Computed values

With PBEsol+U, we obtain for monoclinic CaFeOS (P2$_1$, monoclinic) ((100) in-plane biaxial strain of +2.4%) a largest spin moment on one atom of 3.691 μB.
Calculations on hexagonal vanadium dioxide (P6$_3$/mmc, hexagonal) with HSE06+D3(BJ) yield a largest spin moment on one atom of 0.822 μB.
Calculations on rhombohedral Gd$_6$TeO$_{12}$ (R$\bar{3}$, rhombohedral) with PBEsol+U yield a largest spin moment on one atom of 6.845 μB.
Calculations on trigonal LaMnSbO$_6$ (P312, trigonal) with PBEsol+U yield a largest spin moment on one atom of 3.132 μB.
Calculations on ZrV2S4Se2 (P-3m1) (-1.5% biaxial strain in the (0001) plane) with HISS yield a largest spin moment on one atom of 1.735 μB.
Calculations on Mn3HgTe4 (R3m) with DFT (LDA) (remark: not the ground state) yield a largest spin moment on one atom of 4.610 μB.
Calculations on monoclinic iron(II) pyrophosphate (C2/m, monoclinic) with r2SCANh yield a largest spin moment on one atom of 3.723 μB.
With HSE03, we obtain for Ba2VO4 (I4/mmm) a largest spin moment on one atom of 0.843 μB.
Calculations on AuO2F6 (P-1) with rev-vdW-DF2 yield a largest spin moment on one atom of 0.431 μB.
Calculations on tetragonal MnZn$_3$Te$_4$ (P$\bar{4}$2m, tetragonal) (+1.6% (110) biaxial strain, out-of-plane dimension fixed) with DFT (LDA) yield a largest spin moment on one atom of 4.685 μB.
With EV93, we obtain for cubic Ca$_2$LaFeO$_6$ (Fm$\bar{3}$m, cubic) (remark: not the ground state) a largest spin moment on one atom of 2.494 μB.
Calculations on Ba2RuInO6 (Fm-3m) (+0.5% biaxial strain in the (111) plane) with r2SCAN+D3(BJ)-ATM (remark: not the ground state) yield a largest spin moment on one atom of 1.759 μB, an energy relative to the unstrained cell of 0.633 meV/atom and a mean in-plane stress, positive in tension of 1.461 GPa.